Calculated properties

crystal  system  method  result
second transition state in the aqueous cleavage of the Si-N bond of Si(NH2)F2-NHSiH3 (a cluster model of silicon nitride) by F⁻  3 further explicit waters, etchant at 1 mol/L, associative path; at this point: 2 H transfers  ωB97M-V/SMD//B3LYP-D4  Wiberg bond order (WBO) of the silicon–nitrogen bond to the leaving group 0.76; partial charge on the central Si from IAO population analysis 1.88 e; net atomic charge of the leaving N from IAO population analysis -1.19 e
third intermediate in the aqueous cleavage of the Si-N bond of SiF3-NH2 (a cluster model of silicon nitride) by HF2⁻  3 further explicit waters, etchant at 1 mol/L, associative path; at this point: adduct  ωB97M-V/SMD//B3LYP-D4  Wiberg bond order (WBO) of the silicon–nitrogen bond to the leaving group 0.44; partial charge on the central Si from IAO population analysis 1.98 e; net atomic charge of the leaving N from IAO population analysis -0.77 e; bond order (Wiberg) of the new Si–O linkage 0.45